Q: What does DFT-PBEsol give for Fe5PtPdNi3 (P4mm)?
A: The net spin moment is 1.6 μB/atom.

In the lab, FeB (Pnma) shows a saturation moment per atom of 0.56 μB (extrapolated to 0 K).
Task: estimate the DFT-PBEsol result for iron monoboride (FeB) (Pnma).
Answer: net spin moment 0.6 μB/atom

Q: What does PBEsol+SOC give for CoNi5 (P4/mmm)?
A: The net spin moment is 0.8 μB/atom.

Q: What does DFT-r2SCAN give for a two-dimensional crystal of MgV2Cl6 (C2/m) (1 layer) (remark: not the ground state)?
A: The net spin moment is 0.7 μB/atom.

Task: estimate the DFT-PBEsol result for the (100) surface of FeNi6 (I4/mmm) (3.7 Å film) (remark: doubtful).
Answer: net spin moment 1.0 μB/atom

Q: What does DFT-HSE06 give for Fe3Co2(001) surface (I4/mmm) (14.1 Å film)?
A: The net spin moment is 2.7 μB/atom.

Task: estimate the DFT-r2SCAN result for Ni5Co6 (C2/m).
Answer: net spin moment 1.3 μB/atom

Q: What does DFT-PBEsol give for LiNd2O3H (Immm)?
A: The net spin moment is 0.9 μB/atom.

Q: What does GAM give for Co4Pt5Ni (P4/mmm)?
A: The net spin moment is 1.1 μB/atom.

Q: What does N12 give for the (100) surface of YFeIrSi2 (I-4m2) (8.0 Å film)?
A: The net spin moment is 0.2 μB/atom.

Q: What does DFT (LDA) give for Co2Pd6Ni(100) surface (Fmmm) (7.6 Å film)?
A: The net spin moment is 0.7 μB/atom.

Task: estimate the EV93 result for Fe6GaSi (P4/mmm).
Answer: net spin moment 1.4 μB/atom

Task: estimate the DFT-r2SCAN result for Co4CuPt3Ni6 (P1).
Answer: net spin moment 1.0 μB/atom

Q: What does r2SCAN+rVV10 give for CrTeSe4 (P2/m)?
A: The net spin moment is 0.4 μB/atom.

Q: What does DFT-PBEsol give for MgFe4Rh5(110) surface (P4/mmm) (6.3 Å film)?
A: The net spin moment is 1.7 μB/atom.

Q: What does rSCAN give for Mn2AlZn (P4/mmm)?
A: The net spin moment is 1.7 μB/atom.

Task: estimate the DFT-PBEsol result for FeBi2(101) surface (I4/mcm) (10.9 Å film).
Answer: net spin moment 0.8 μB/atom

Task: estimate the N12 result for a (11-20) slab of dicobalt nitride (Co2N) (P-31m) (9.3 Å film).
Answer: net spin moment 0.1 μB/atom

Task: estimate the DFT-PBEsol result for Mn2Rh3Si(010) surface (Cmmm) (6.3 Å film).
Answer: net spin moment 1.4 μB/atom

Task: estimate the PBEsol+SOC result for CaPdMnGe2 (I-4m2).
Answer: net spin moment 0.6 μB/atom

Task: estimate the DFT (LDA) result for Hf2TiVO8 (Imm2).
Answer: net spin moment 0.1 μB/atom

Task: estimate the DFT-PBEsol result for a slab model of the (11-20) surface of FePt2Au (about 8 Å thick, with Li for the outermost Au).
Answer: net spin moment 0.9 μB/atom

Task: estimate the DFT-r2SCAN result for TiMnGaC (P63mc).
Answer: net spin moment 0.6 μB/atom

Q: What does DFT-r2SCAN give for Co4Pd2Ni (R3m)?
A: The net spin moment is 1.3 μB/atom.

Task: estimate the DFT (LDA) result for a slab model of the (0001) surface of Ru4Co (about 11 Å thick ({111} on the underlying cubic axes)) (remark: doubtful).
Answer: net spin moment 0.2 μB/atom

Q: What does DFT-PBEsol give for Fe2Zr2CSi2(100) surface (C2/m) (11.9 Å film)?
A: The net spin moment is 0.2 μB/atom.

Q: What does DFT-PBEsol give for KNaPuCl6 (Cm)?
A: The net spin moment is 0.4 μB/atom.

Q: What does HSEsol give for MnFe3Co2(010) surface (Cmmm) (11.9 Å film)?
A: The net spin moment is 2.7 μB/atom.

Task: estimate the DFT-PBEsol result for Mg2Co3Ga(10-10) surface (P63/mmc) (8.4 Å film).
Answer: net spin moment 0.6 μB/atom

Q: What does DFT-r2SCAN give for a (001) slab of manganese metagermanate (MnGeO3) (C2/c) (7.7 Å film) (remark: not the ground state)?
A: The net spin moment is 1.0 μB/atom.

Task: estimate the OFR2 result for A15 V3Al.
Answer: net spin moment 0.3 μB/atom

Task: estimate the DFT-PBEsol result for SrRuFeGe2(100) surface (I-4m2) (4.1 Å film).
Answer: net spin moment 0.5 μB/atom